First-principles data

r2SCAN with HSE06 band edges predicts that P on O's site in rhombohedral YOF (R-3m) (remark: a further charge may be stable; this method missed its lab check) has a highest stable defect charge state of 5 e and a lowest stable charge state of -1 e.

HSE06 hybrid DFT gives the silicon interstitial in Ge (remark: a charge may not be stable; a lower state may be missing; this method missed its lab check) a highest stable defect charge state of 2 e and a lowest stable charge state of 0.00 e.

HSE06 hybrid DFT gives zinc at the aluminum position in AlN (remark: a lower state may be missing; a further charge may be stable; not checked against measurements) a highest stable defect charge state of 1 e and a lowest stable charge state of -1 e.

r2SCAN with HSE06 band edges gives the hydrogen interstitial in Al7BN8 (Cm, no. 8) (ordered alloy) (remark: a lower state may be missing) a highest stable defect charge state of 1 e and a lowest stable charge state of -1 e.